Relaxed structures from a DFT study of a C vacancy near the interface of SiO2 on 4H-SiC(1-100)

They can include metastable forms and reference structures, such as a clean host or a free molecule. Learned potentials proposed many of the starting structures, and made any amorphous part.

A periodic cell (C159H8O138Si224, charge -2), relaxed in HSE06:
529
Lattice="12.3112 10.0772 0 -12.3112 10.0772 0 -0.1149 0.7693 25.09" pbc="T T T"
Si -4.681 5.16 0.199
Si 4.53 5.273 0.187
C -4.537 7.066 0.216
C 7.771 7.069 0.21
C -7.696 7.185 0.169
C 4.612 7.187 0.171
H -9.267 10.018 0.187
H 3.036 10.02 0.203
Si -4.68 15.241 0.199
Si 4.532 15.348 0.192
Si 1.483 5.287 0.334
C 1.495 7.177 0.262
Si 1.483 15.362 0.335
C 1.496 17.254 0.254
Si -1.559 5.139 0.376
C -1.561 7.03 0.391
Si -1.558 15.214 0.372
C -1.563 17.107 0.38
Si 3.032 2.779 1.128
C -3.157 4.534 1.143
Si -9.247 7.753 1.147
Si -6.136 7.762 1.073
Si 6.17 7.763 1.075
Si 3.03 12.851 1.141
C -6.23 14.648 1.057
C -3.154 14.61 1.142
C 6.08 14.645 1.061
Si -0.013 2.641 1.175
Si -3.124 2.689 1.244
C -0.007 4.528 1.189
C 3.04 4.671 1.194
Si -3.088 7.747 1.227
Si -0.024 7.75 1.217
Si 9.219 7.749 1.215
Si 3.061 7.753 1.16
C -9.26 9.621 1.21
C -6.133 9.646 1.179
C -3.109 9.643 1.208
C -0.069 9.628 1.225
C 3.047 9.62 1.225
C 6.17 9.647 1.183
C 9.195 9.645 1.199
Si -0.01 12.715 1.185
Si -6.206 12.762 1.152
Si -3.118 12.764 1.249
Si 6.099 12.759 1.159
C -0.006 14.603 1.19
C 3.039 14.746 1.198
Si -0.026 17.829 1.2
C -0.073 19.707 1.209
C 1.535 2.078 2.034
Si -7.711 10.272 2.036
C -7.755 12.171 2.005
C 1.535 12.153 2.05
C 4.553 12.169 2.019
C -1.566 2.072 2.08
Si -10.805 10.263 2.054
Si -4.638 10.258 2.113
Si -1.579 10.252 2.13
Si 1.506 10.257 2.079
Si 4.594 10.269 2.052
Si 7.667 10.259 2.111
Si 10.726 10.256 2.112
C -1.562 12.147 2.092
C -4.672 12.155 2.08
C 7.636 12.155 2.08
Si -6.196 5.207 2.888
Si -3.127 5.204 2.932
Si 6.114 5.21 2.886
C -6.155 7.106 2.863
C 3.056 7.127 2.94
C 6.15 7.108 2.867
Si -3.126 15.279 2.93
C 3.059 17.204 2.928
Si -0.024 5.192 2.967
Si 3.049 5.242 2.964
C -3.093 7.099 2.971
C -0.017 7.091 2.968
Si -0.024 15.266 2.965
Si 3.049 15.316 2.964
C -3.1 17.175 2.958
C -0.021 17.167 2.953
Si -1.567 2.696 3.843
Si 1.518 2.698 3.821
C -4.665 4.585 3.809
C -1.583 4.582 3.822
C 1.516 4.585 3.848
C 4.592 4.591 3.807
Si -7.701 7.741 3.793
Si -4.64 7.726 3.828
Si 4.601 7.74 3.815
Si 7.665 7.726 3.824
C -10.807 9.622 3.826
C -7.709 9.629 3.809
C 4.595 9.63 3.826
Si -7.736 12.779 3.802
Si -4.654 12.774 3.841
Si 1.518 12.767 3.838
Si 4.57 12.773 3.815
Si 7.653 12.774 3.842
C -4.663 14.662 3.806
C -1.579 14.656 3.825
C 4.589 14.665 3.813
Si -1.561 17.798 3.847
Si 1.518 17.812 3.834
Si -1.55 7.72 3.876
Si 1.518 7.732 3.869
C -4.636 9.614 3.86
C -1.566 9.61 3.879
C 1.504 9.621 3.85
C 7.67 9.614 3.858
C 10.737 9.609 3.86
Si -1.562 12.767 3.855
C 1.516 14.66 3.852
Si -0.029 0.173 4.725
C -0.028 2.067 4.702
Si -9.258 10.25 4.701
Si 3.047 10.239 4.74
Si -6.182 10.255 4.717
Si 6.123 10.253 4.726
Si 9.204 10.25 4.742
C -9.261 12.142 4.691
C -6.195 12.148 4.69
C -3.108 12.147 4.724
C -0.025 12.143 4.725
C 3.047 12.141 4.715
C 6.114 12.148 4.697
C 9.202 12.147 4.718
Si -3.1 10.248 4.754
Si -0.022 10.24 4.766
Si -4.65 5.218 5.595
Si -1.569 5.219 5.608
Si 1.507 5.215 5.633
Si 4.585 5.22 5.592
C -7.709 7.111 5.574
C -4.641 7.109 5.596
C -1.55 7.106 5.641
C 1.514 7.104 5.642
C 4.59 7.114 5.594
C 7.668 7.109 5.591
Si -4.652 15.295 5.592
Si -1.573 15.289 5.605
Si 1.507 15.289 5.627
Si 4.59 15.291 5.592
C -1.565 17.18 5.612
C 1.513 17.184 5.61
Si -0.034 2.695 6.478
C -3.108 4.586 6.481
C -0.048 4.576 6.486
C 3.058 4.573 6.481
Si -6.174 7.736 6.478
Si -3.097 7.732 6.507
Si 6.129 7.734 6.483
C -9.259 9.611 6.472
C -6.177 9.623 6.481
C -3.095 9.623 6.515
C -0.025 9.611 6.533
C 3.043 9.61 6.512
C 6.13 9.624 6.488
C 9.212 9.623 6.504
Si -9.269 12.769 6.464
Si -6.187 12.774 6.46
Si -3.099 12.773 6.5
Si -0.029 12.764 6.502
Si 3.037 12.763 6.489
Si 6.122 12.771 6.467
Si 9.21 12.776 6.494
C -6.188 14.659 6.46
C -3.106 14.663 6.482
C -0.042 14.661 6.502
C 3.053 14.661 6.499
C 6.12 14.66 6.466
Si -3.106 17.812 6.493
Si -0.032 17.805 6.503
Si 3.062 17.805 6.483
C -0.034 19.688 6.49
Si -0.006 7.714 6.599
Si 3.039 7.711 6.575
C 1.497 2.034 7.319
C -7.722 12.141 7.314
C 4.59 12.146 7.331
C -4.647 12.15 7.349
C -1.562 2.075 7.386
Si -10.804 10.238 7.358
Si 4.582 10.244 7.375
Si -7.721 10.25 7.351
Si -4.636 10.256 7.377
Si -1.553 10.25 7.421
Si 7.668 10.256 7.375
Si 10.751 10.257 7.392
C 1.497 12.136 7.371
C -1.562 12.157 7.401
C 7.664 12.15 7.351
Si 1.507 10.211 7.454
C -6.171 7.113 8.242
C 6.158 7.113 8.241
Si -6.195 15.3 8.229
Si 6.123 15.3 8.234
Si -3.098 5.227 8.263
Si -0.044 5.222 8.279
Si 3.046 5.218 8.276
C -3.113 7.118 8.272
C 3.056 7.074 8.336
Si -3.105 15.304 8.261
Si -0.051 15.296 8.284
Si 3.053 15.294 8.285
C -3.097 17.195 8.264
C -0.038 17.188 8.283
C 3.061 17.187 8.266
C -0.024 7.083 8.367
Si 1.484 2.656 9.083
C 1.487 4.485 9.053
C -4.657 4.594 9.09
Si -7.691 7.727 9.138
Si 4.609 7.708 9.14
Si 7.675 7.746 9.148
C -10.811 9.617 9.142
C -7.715 9.607 9.113
C -4.633 9.632 9.145
C 4.593 9.608 9.132
C 7.68 9.632 9.142
Si -7.72 12.777 9.066
Si -4.648 12.784 9.117
Si 1.485 12.768 9.133
Si 4.592 12.782 9.081
Si 7.663 12.784 9.119
C -4.655 14.671 9.088
C 1.488 14.666 9.148
Si 1.512 17.813 9.147
Si -1.559 2.71 9.176
C -1.591 4.589 9.2
C 4.613 4.576 9.15
Si -4.639 7.747 9.153
Si -1.569 7.727 9.194
C -1.555 9.632 9.191
C 1.499 9.617 9.222
C 10.755 9.629 9.166
Si -1.56 12.791 9.189
C -1.588 14.685 9.207
C 4.61 14.674 9.164
Si -1.58 17.821 9.177
Si 1.487 7.596 9.753
C -9.26 12.102 9.88
C -6.202 12.142 9.941
C 3.06 12.142 9.908
Si -9.252 10.221 9.993
Si 3.045 10.233 10.017
Si -6.184 10.264 9.985
Si -3.091 10.271 10.05
Si 6.122 10.26 9.992
Si 9.215 10.273 10.035
C 6.111 12.148 9.953
C -3.119 12.159 10.015
C 9.194 12.152 10.009
C -0.017 2.077 10.082
Si -0.01 10.281 10.096
C -0.025 12.197 10.108
Si -0.025 20.342 10.07
Si -4.666 5.244 10.834
Si 1.462 5.261 10.755
Si -4.665 15.322 10.831
Si 4.645 5.234 10.95
C -7.659 7.118 10.924
C -4.664 7.142 10.938
C 4.746 7.116 10.924
C 7.706 7.142 10.932
Si 1.479 15.314 10.913
C 1.515 17.205 10.925
Si -1.602 5.271 10.999
C -1.692 7.152 11
Si -1.597 15.338 11.012
Si 4.645 15.302 10.974
C -1.592 17.231 10.983
Si 3.112 7.781 11.552
Si -0.05 7.854 11.582
Si -9.291 12.798 11.558
Si 3.039 12.783 11.602
C 3.017 4.592 11.658
Si -6.251 12.765 11.685
Si 6.071 12.763 11.7
C 3.032 14.675 11.738
C -3.197 4.567 11.764
Si -6.157 7.816 11.826
Si 6.197 7.813 11.824
C -9.242 9.574 11.779
C 3.108 9.644 11.812
C -6.187 9.689 11.752
C -3.107 9.711 11.845
C 6.149 9.691 11.763
C 9.227 9.701 11.824
Si -3.112 12.775 11.782
Si 9.211 12.77 11.775
C -6.105 14.632 11.832
C 6.207 14.635 11.842
C -3.196 14.652 11.769
Si -0.029 17.844 11.799
Si 3.102 17.782 11.763
Si -0.01 2.77 11.884
C -0.055 4.644 11.871
Si -3.169 7.829 11.876
C -0.059 9.707 11.906
Si -0.023 12.836 11.921
C -0.05 14.736 11.924
Si -3.123 17.903 11.86
C -0.018 19.705 11.87
C 1.612 2.067 12.619
Si -7.731 10.306 12.631
C -7.807 12.191 12.552
C -4.721 12.212 12.62
C 1.613 12.152 12.646
C 4.528 12.202 12.589
C 7.608 12.209 12.623
C -1.571 2.092 12.688
Si -10.744 10.243 12.662
Si 1.566 10.241 12.674
Si -4.677 10.349 12.657
Si 4.604 10.308 12.661
Si 7.656 10.344 12.655
C -1.598 12.201 12.722
Si -1.563 10.328 12.8
Si 10.764 10.304 12.766
O 3.083 6.973 13.029
O -3.616 4.955 13.121
O 0.137 7.134 13.074
O -3.623 15.028 13.124
O 3.27 17.017 13.221
Si 2.936 5.38 13.321
O -0.08 17.19 13.304
Si 2.98 15.427 13.435
Si 0.119 5.566 13.502
O -5.957 7.529 13.463
O 6.41 7.518 13.46
O -3.374 7.587 13.514
Si -5.169 14.534 13.487
Si 7.159 14.532 13.494
O -3.315 17.654 13.496
Si 0.078 15.594 13.601
H -1.628 2.489 13.71
H -1.678 12.614 13.735
O 2.119 2.54 13.901
O 2.125 12.636 13.925
O -5.01 12.926 13.858
O 7.327 12.925 13.863
H -7.697 9.862 14.04
O 1.557 5.223 14.142
H 4.676 9.874 14.071
Si -8.561 12.928 14.059
Si 3.763 12.885 14.105
O 3.984 4.48 14.219
O -10.59 9.74 14.201
O 7.638 9.743 14.175
O -4.734 9.755 14.18
O 1.724 9.779 14.225
O 1.557 15.345 14.184
Si -4.683 8.131 14.326
Si 7.683 8.117 14.315
O 10.819 9.837 14.343
O 3.992 14.51 14.324
O -1.524 9.865 14.383
O -5.684 5.13 14.83
O -0.897 5.27 14.752
O -5.676 15.209 14.833
O -0.916 15.18 14.809
O -8.12 12.254 15.438
O 4.193 12.191 15.477
Si 1.764 9.02 15.633
Si 1.765 19.115 15.645
O 2.811 7.768 15.704
O 2.791 17.853 15.739
O 7.691 7.848 15.914
O -4.668 7.865 15.926
O 0.238 8.54 15.934
Si -1.122 9.433 15.886
Si -1.118 19.542 15.872
O 0.242 18.654 15.969
Si -0.941 4.787 16.293
Si 6.108 15.26 16.35
O -1.238 3.191 16.368
O -7.231 6.436 16.446
O 5.096 6.449 16.448
Si -0.959 14.77 16.368
Si -6.192 15.272 16.352
O -1.274 13.185 16.461
O -2.347 8.701 16.621
O 9.977 8.745 16.628
O -10.014 10.136 16.727
O 11.523 10.782 16.729
Si -8.315 7.56 16.812
Si 3.995 7.559 16.801
O 2.28 10.094 16.753
O -0.781 10.702 16.814
Si 4.204 12.941 16.904
Si -8.11 12.973 16.879
O -6.815 13.907 16.953
O 5.489 13.892 16.954
O 2.971 3.921 17.089
O 0.47 5.011 17.104
O -2.169 5.489 17.066
O -7.674 9.058 17.063
O 4.634 9.054 17.074
O 2.965 13.957 17.108
O 0.46 15.017 17.148
O -2.164 15.537 17.103
O -4.875 5.291 17.213
Si -3.804 8.378 17.231
Si 8.524 8.383 17.229
O -4.868 15.377 17.225
Si -0.602 2.12 17.401
Si -0.598 12.122 17.472
O 0.941 2.502 17.682
Si -8.702 10.19 17.682
Si 3.596 10.17 17.7
O 0.949 12.514 17.72
Si 1.541 4.003 17.808
Si 1.543 14.016 17.843
O -8.119 11.69 17.878
O 4.184 11.668 17.913
Si -3.506 5.556 17.972
O -4.526 9.658 17.977
O 7.775 9.653 17.966
Si -3.507 15.633 17.995
O 3.261 7.144 18.193
O 3.275 17.226 18.209
O -3.642 7.157 18.323
O -3.619 17.242 18.324
O -1.277 2.195 18.865
O -1.261 12.237 18.934
O -3.442 4.387 19.116
O -3.445 14.467 19.141
O -9.089 9.645 19.163
O 3.216 9.625 19.182
O 1.812 4.394 19.354
O 1.82 14.417 19.382
Si 3.341 8.045 19.538
Si -8.964 8.069 19.54
Si -4.298 10.226 19.511
Si 8.002 10.224 19.499
O 9.569 9.81 19.644
O -2.729 9.82 19.659
O -4.431 11.888 19.786
O 7.875 11.887 19.773
O 4.81 7.784 20.147
O -7.496 7.812 20.154
Si -3.764 13.356 20.308
Si 8.549 13.357 20.286
O 2.083 7.651 20.447
O -0.608 8.207 20.367
O 2.085 17.76 20.445
O -0.61 18.278 20.36
Si -1.031 2.204 20.467
O -5.304 9.341 20.483
O 6.994 9.339 20.471
Si -1.034 12.274 20.535
Si -1.64 19.487 20.75
Si -1.639 9.409 20.772
Si 1.209 4.378 20.851
Si 1.215 14.443 20.877
O -2.404 2.828 21.045
O 0.196 3.124 20.959
O 0.4 5.777 21.05
O 11.53 10.768 20.999
O 0.187 13.204 21.022
O 0.424 15.856 21.043
Si 0.623 7.383 21.071
Si -6.205 8.092 21.078
Si 6.096 8.088 21.071
O -0.787 10.762 21.067
O -2.413 12.908 21.084
Si 0.628 17.465 21.064
O -5.382 6.7 21.251
O 6.927 6.702 21.25
O -4.536 14.287 21.429
O 7.786 14.288 21.415
O 2.421 4.169 21.942
O -2.618 8.987 21.976
O 9.703 8.998 21.968
O 2.433 14.236 21.958
Si -4.512 5.667 22.165
Si -4.514 15.749 22.166
O -3.075 16.528 22.345
O -3.073 6.443 22.353
O -6.826 8.356 22.538
O 5.476 8.361 22.53
O 0.642 7.912 22.582
O 0.644 17.987 22.577
Si -2.927 7.896 23.093
O -9.37 8.984 23.147
O 2.937 8.978 23.147
Si -2.928 17.982 23.082
Si 2.734 4.518 23.497
Si 2.74 14.587 23.511
Si -7.832 8.933 23.639
Si 4.474 8.932 23.639
O -4.991 5.476 23.715
Si 1.41 8.793 23.676
O -11.551 10.3 23.703
O 0.767 10.301 23.716
O -4.987 15.557 23.717
Si 1.411 18.872 23.668
O 4.086 5.424 23.761
O -7.332 10.493 23.762
O 4.97 10.493 23.764
O 4.09 15.495 23.77
O 1.452 5.427 23.92
O -4.299 8.235 23.934
O 8.01 8.239 23.925
O -1.811 10.938 23.927
O 10.49 10.943 23.916
O -4.652 10.969 23.89
O 7.646 10.973 23.888
O 1.456 15.498 23.923
H -1.623 15.575 24.049
H -1.626 5.503 24.052
O -1.654 8.108 24.075
O -1.656 18.186 24.066
Si -0.332 1.032 24.588
O 2.855 3.269 24.565
Si -0.325 11.106 24.604
Si -6.126 11.189 24.582
Si 6.173 11.189 24.586
Si -3.232 11.275 24.638
Si 9.068 11.279 24.63
O 2.856 13.339 24.58
O -0.095 2.648 24.783
O -0.089 12.722 24.795
O -6.339 12.796 24.762
O 5.96 12.796 24.768
O -3.221 12.895 24.838
O 9.078 12.899 24.832
